Formula & Symmetry & Case & Method & Result \\
\hline
solid with formula unit GaSc[Rh(CN)$_6$]2 & - & - & PBE-D3 & density 1.84 g/cc; LCD 3.88 Å \\
Cs3ScICl5 & C2/c & - & r2SCAN+rVV10 & density 3.56 g/cc; signed distance to the hull of all other phases (positive above) 28 meV atom⁻¹; atomisation energy per atom 3.79 eV/atom \\
Ra$_5$Cl$_2$F$_8$ & I4/mmm & - & r²SCAN & density 6.44 g/cc; signed distance to the hull of all other phases (positive above) 2 meV atom⁻¹; atomisation energy per atom 4.97 eV/atom \\
CdNiO3 & R-3 & - & r2SCAN+U & density 6.70 g/cc; signed distance to the hull of all other phases (positive above) 73 meV atom⁻¹ \\
gamma''-NbNi3 & I4/mmm & - & r2SCAN+rVV10 & density 9.35 g/cc; signed distance to the hull of all other phases (positive above) 8 meV atom⁻¹; atomisation energy per atom 5.65 eV/atom; DOS(E$_F$) 0.38 per eV per atom \\
intermetallic BaCaPd & P4/nmm & - & r²SCAN & density 4.75 g/cc; signed distance to the hull of all other phases (positive above) 56 meV atom⁻¹; atomisation energy per atom 3.19 eV/atom; DOS(E$_F$) 0.54 per eV per atom \\
niobium beryllium arsenide (Nb$_4$BeAs) & P4/mcc & - & r²SCAN & density 7.91 g/cc; signed distance to the hull of all other phases (positive above) 87 meV atom⁻¹; atomisation energy per atom 5.77 eV/atom; DOS(E$_F$) 0.49 per eV per atom \\
TiSiAs & P4/nmm & - & r²SCAN & density 5.32 g/cc; signed distance to the hull of all other phases (positive above) 50 meV atom⁻¹; atomisation energy per atom 4.73 eV/atom; DOS(E$_F$) 0.35 per eV per atom \\
intermetallic La$_2$YNi$_2$ & R$\bar{3}$ & spin polarisation off & r²SCAN & density 6.50 g/cc; atomisation energy per atom 4.50 eV/atom; DOS(E$_F$) 0.81 per eV per atom \\
ZrGeTe$_3$ & R$\bar{3}$ & - & r2SCAN+rVV10 & density 5.91 g/cc; atomisation energy per atom 4.04 eV/atom; DOS(E$_F$) 0.046 per eV per atom \\
PbGe$_3$Se$_4$ & Pm & - & rev-vdW-DF2 & density 6.18 g/cc; signed distance to the hull of all other phases (positive above) 31 meV atom⁻¹ \\
barium indium nitride (Ba$_2$InN) & Cmcm & - & r2SCAN+rVV10 & density 5.68 g/cc; signed distance to the hull of all other phases (positive above) 75 meV atom⁻¹; atomisation energy per atom 3.57 eV/atom; DOS(E$_F$) 0.42 per eV per atom \\